Simulation summary

Within HSE06, Na substituting for Sr (Na(Sr)) in tetragonal SrCuSeF (No. 129) (25% Na doping) (remark: doubtful) is found to have a net spin moment of the cell of 0.000 μB and a largest spin moment on one atom of 0.000 μB. Within HSE06, the (0 0 1) facet of monoclinic CaGeO3 (No. 15) (film thickness 5.4 Å) is found to have an ionization energy of 6.94 eV. rock-salt PuS was studied in PBEsol+SOC, where its net moment equals 2.42 μB/atom. Within r2SCAN+SOC, the (0 1 0) facet of orthorhombic CdSiN2 (No. 33) (film thickness 6.7 Å) is found to have an electron affinity of 3.93 eV. Within PET-OMat-S (machine-learned potential), Pd substituting for Ir (Pd(Ir)) (13-fold site) in tetragonal Ti2Ir6B (No. 123) (substituted fraction x = 1/24) is found to have a substitution energy of 0.30 eV. A film, in (11-20) orientation, of Ir2CoAl (roughly 8 Å in thickness, outermost Al sites occupied by Zn) was studied in PBEsol, where its mean distance to the nearest neighbour equals 2.449 Å, its height between the outermost atoms equals 6.975 Å and its distance from a replaced site to the nearest atom of the rest of the film equals 2.524 Å. Within PBEsol, the (010) surface of RbCaBrI2 (P21/m) (6.9 Å film) is found to have a surface energy of 0.22 J/m2. Within PBEsol, neutral Pd on the Al site (Pd(Al)) in tetragonal Pt2PdAl (No. 127) (32 atoms per supercell, pure elements as reference) is found to have a defect formation energy of 3.28 eV. Within HSE06, Zr substituting for La in LaIrPdAs2 (P4/nmm) (1 in 8) is found to have a substitution energy of 2.39 eV. Within HSE06, Ge2TeS3 (C2) is found to have a mean electron mass of 0.84 m_e. Within HSE06, tetragonal Np (No. 129) is found to have a calculated band gap of 0.00 eV. Experiment gives Np (P4/nmm) a band gap of 0 eV (β, metallic, no gap). A film, in (010) orientation, of OsTe2 (roughly 13 Å in thickness, outermost Te sites occupied by Se) was studied in HSE12+SOC, where its calculated smallest direct gap equals 0.995 eV. The (10-10) surface of NaIrS2 (P-3m1) (6.3 Å film) was studied in HSEsol, where its calculated band gap equals 1.02 eV. A film, in (001) orientation, of MgLa3Al (~11 Å thick ({110} of the parent tetragonal lattice)) was studied in r2SCAN, where its work function equals 3.24 eV. orthorhombic V3CrFe10 (No. 38) was studied in r2SCAN (remark: doubtful), where its volume equals 11.9 Å³/atom. Within r2SCAN, Ru substituting for Ge (Ru(Ge)) (6-fold site) in tetragonal Ge3N4 (No. 141) (substituted fraction x = 1/12) is found to have a substitution energy of 1.42 eV.